Relaxed structures from a DFT study of the reaction Si-H* + Al(NMe2)3 → Si-Al(NMe2)2* + HNMe2 (ligand exchange on a hydrogen-ended surface) on Si(100)-(2×1), with one H on each dimer atom

They can include metastable forms, forms that only their symmetry keeps from distorting, and reference structures, such as a clean host or a free molecule. Many lattices were held, and may come from another functional. Learned potentials proposed many of the starting structures, and made any amorphous part.

A slab (1 Al, 4 C, 35 H, 2 N and 56 Si atoms), relaxed in r2SCAN+rVV10 with the first 32 atoms held:
98
Lattice="10.8715 0 0 0 10.8715 0 0 0 30" pbc="T T F"
H 0.806 0.806 6.006
H 6.239 0.804 6
H 1.912 1.912 6.006
H 7.35 1.914 6
H 3.524 3.524 6.006
H 8.957 3.522 6
H 4.63 4.63 6.006
H 10.068 4.632 6
H 0.804 6.239 6
H 6.242 6.242 6.006
H 7.348 7.348 6.006
H 1.914 7.35 6
H 3.522 8.957 6
H 8.959 8.959 6.006
H 4.632 10.068 6
H 10.066 10.066 6.006
Si 0 0 6.928
Si 5.436 0 6.928
Si 2.718 2.718 6.928
Si 8.154 2.718 6.928
Si 0 5.436 6.928
Si 5.436 5.436 6.928
Si 2.718 8.154 6.928
Si 8.154 8.154 6.928
Si 4.077 1.359 8.287
Si 9.513 1.359 8.287
Si 1.359 4.077 8.287
Si 6.795 4.077 8.287
Si 4.077 6.795 8.287
Si 9.513 6.795 8.287
Si 1.359 9.513 8.287
Si 6.795 9.513 8.287
Si 8.13 0.023 9.642
Si 5.46 2.693 9.642
Si 10.85 2.74 9.643
Si 8.178 5.411 9.642
Si 2.695 5.46 9.642
Si 0.023 8.131 9.642
Si 5.412 8.179 9.642
Si 2.743 10.848 9.644
Si 1.361 1.358 10.917
Si 4.077 4.076 10.913
Si 6.795 6.795 10.911
Si 9.51 9.512 10.914
Si 6.793 1.356 11.085
Si 9.512 4.072 11.084
Si 1.361 6.798 11.081
Si 4.079 9.514 11.088
Si 10.867 0.001 12.227
Si 2.72 2.718 12.23
Si 5.435 5.438 12.224
Si 8.148 8.155 12.228
Si 8.154 2.709 12.485
Si 0.001 5.438 12.476
Si 2.716 8.157 12.487
Si 5.439 10.869 12.495
Si 9.581 1.263 13.726
Si 3.999 1.438 13.73
Si 1.434 4.003 13.715
Si 6.718 4.153 13.711
Si 4.156 6.719 13.721
Si 9.433 6.872 13.712
Si 6.884 9.434 13.734
Si 1.274 9.595 13.723
Si 2.195 0.52 14.936
Si 0.491 2.223 14.93
Si 4.93 3.237 14.936
Si 3.222 4.933 14.936
Si 7.65 5.935 14.931
Si 5.951 7.637 14.94
Si 10.347 8.667 14.931
Si 8.638 10.379 15.005
H 5.481 0.035 16.154
H 2.555 0.137 16.332
H 0.107 2.62 16.317
H 5.326 2.886 16.332
H 2.846 5.31 16.331
H 8.028 5.552 16.325
H 5.586 7.985 16.344
H 10.745 8.252 16.311
C 5.266 10.835 17.227
Al 8.13 0.065 17.326
H 0.114 10.548 17.317
H 4.654 9.933 17.385
H 4.643 0.831 17.494
N 6.487 10.79 17.999
C 10.835 0.246 18.239
H 0.599 1.143 18.182
N 9.44 0.592 18.412
H 0.34 10.501 19.071
C 6.212 10.624 19.414
H 9.853 2.333 19.528
C 9.234 1.425 19.58
H 5.589 9.733 19.587
H 8.19 1.738 19.658
H 5.668 0.614 19.831
H 7.138 10.5 19.98
H 9.503 0.902 20.513

A slab (1 Al, 4 C, 35 H, 2 N and 56 Si atoms), relaxed in r2SCAN+rVV10 with the first 32 atoms held:
98
Lattice="10.8715 0 0 0 10.8715 0 0 0 30" pbc="T T F"
H 0.806 0.806 6.005
H 6.239 0.804 6
H 1.912 1.912 6.005
H 7.35 1.914 6
H 3.524 3.524 6.005
H 8.957 3.522 6
H 4.63 4.63 6.005
H 10.068 4.632 6
H 0.804 6.239 6
H 6.242 6.242 6.005
H 7.348 7.348 6.005
H 1.914 7.35 6
H 3.522 8.957 6
H 8.959 8.959 6.005
H 4.632 10.068 6
H 10.066 10.066 6.005
Si 0 0 6.928
Si 5.436 0 6.928
Si 2.718 2.718 6.928
Si 8.154 2.718 6.928
Si 0 5.436 6.928
Si 5.436 5.436 6.928
Si 2.718 8.154 6.928
Si 8.154 8.154 6.928
Si 4.077 1.359 8.287
Si 9.513 1.359 8.287
Si 1.359 4.077 8.287
Si 6.795 4.077 8.287
Si 4.077 6.795 8.287
Si 9.513 6.795 8.287
Si 1.359 9.513 8.287
Si 6.795 9.513 8.287
Si 8.13 0.024 9.642
Si 5.46 2.694 9.642
Si 10.848 2.742 9.641
Si 8.177 5.411 9.643
Si 2.694 5.459 9.641
Si 0.021 8.132 9.642
Si 5.414 8.175 9.642
Si 2.743 10.848 9.642
Si 1.36 1.36 10.91
Si 4.076 4.075 10.912
Si 6.797 6.794 10.916
Si 9.511 9.514 10.916
Si 6.798 1.361 11.084
Si 9.511 4.074 11.086
Si 1.356 6.794 11.08
Si 4.081 9.512 11.082
Si 10.87 0.007 12.225
Si 2.717 2.718 12.225
Si 5.434 5.434 12.225
Si 8.152 8.158 12.23
Si 5.444 0 12.483
Si 8.157 2.714 12.494
Si 10.868 5.436 12.483
Si 2.716 8.153 12.475
Si 9.59 1.268 13.734
Si 4.002 1.435 13.712
Si 1.432 3.996 13.719
Si 6.713 4.156 13.724
Si 4.149 6.718 13.713
Si 9.432 6.877 13.722
Si 6.884 9.442 13.728
Si 1.281 9.592 13.707
Si 2.218 0.5 14.926
Si 0.518 2.199 14.938
Si 4.917 3.227 14.934
Si 3.218 4.931 14.932
Si 7.632 5.956 14.933
Si 5.929 7.657 14.93
Si 10.359 8.679 14.925
Si 8.643 10.384 15
H 8.026 2.636 16.15
H 2.595 0.121 16.321
H 0.187 2.561 16.346
H 5.275 2.842 16.332
H 2.839 5.306 16.327
H 8.003 5.598 16.332
H 5.541 8.033 16.323
H 10.776 8.288 16.307
C 8.28 2.883 17.188
H 9.166 3.535 17.168
H 8.421 8.044 17.209
Al 8.265 0.033 17.35
H 7.446 3.477 17.595
N 8.518 1.686 17.962
C 8.064 8.198 18.232
H 7.122 7.639 18.34
N 7.884 9.607 18.508
H 8.801 7.74 18.91
C 8.983 2.004 19.298
H 9.899 2.613 19.257
C 7.341 9.828 19.834
H 9.214 1.095 19.86
H 8.237 2.578 19.869
H 7.136 0.017 20.001
H 6.396 9.28 19.968
H 8.03 9.485 20.622
